DFT results

As measured, PdTe (P63/mmc) has a formation enthalpy of -39 kJ/mol (298 K). When kotulskite (palladium monotelluride) is calculated with PBEsol, the formation energy is -0.4 eV/atom.

We ran r2SCAN+D4 on CdInPSe (#160) and found that its formation energy is -0.5 eV/atom.

We ran LDA on Hf10MoWCu4 (Cmmm) (remark: doubtful: it includes the strain energy of another functional's geometry) and found that its formation energy is 0.0 eV/atom.

When Rb2PdF6 (#225) is calculated with HSE06, the formation energy is -2.2 eV/atom.

We ran HSE06 on Zr2Ag2In3Sn (#69) and found that its formation energy is -0.3 eV/atom.

When WCoPt2 (#139) is calculated with r2SCAN+rVV10 (remark: doubtful: it includes the strain energy of another functional's geometry), the formation energy is -0.1 eV/atom.

When ordered Ba0.5Sr0.5 (#141) is calculated with WC, the formation energy is 0.0 eV/atom.

When Sc2Ir3Ga (P-3m1) is calculated with rev-vdW-DF2 (remark: doubtful: it includes the strain energy of another functional's geometry), the formation energy is -0.9 eV/atom.

We ran SevenNet-0 (machine-learned potential) on MgFe6P4 (#187) and found that its formation energy is -0.6 eV/atom.

When ordered SiSbTe0.5S2.5 (#1) is calculated with rev-vdW-DF2, the formation energy is -0.4 eV/atom.

When YPdBC (#129) is calculated with r2SCAN, the formation energy is -0.7 eV/atom.

When ordered PbSn2Te0.5S0.5Se2 (#65) is calculated with r2SCAN, the formation energy is -0.4 eV/atom.

We ran LDA on MgVN2 (R-3m) (remark: doubtful: it includes the strain energy of another functional's geometry) and found that its formation energy is -1.5 eV/atom.

We ran LDA on Ba3SrAg (#221) (remark: doubtful: it includes the strain energy of another functional's geometry) and found that its formation energy is 0.0 eV/atom.

We ran PBEsol on KRh2As2 (#139) and found that its formation energy is -0.6 eV/atom.

When ordered Zr0.5Hf0.5S1.5Se0.5 (#8) is calculated with TM (remark: doubtful: it includes the strain energy of another functional's geometry), the formation energy is -1.6 eV/atom.